When HgMn5Br12 in C2/m is calculated with r²SCAN+U+rVV10, the m$_h$* (∥ layers) is 1.8 m_e, the valence band DOS mass is 5.1 m_e, the effective valence band density of states (300 K) is 2.9e+20 cm^-3, the VB1–VB2 splitting in the spin channel of the VBM is 0.00 eV and the E$_{VBM}$ − E$_{VBM}$(opposite spin) is 0.00 eV.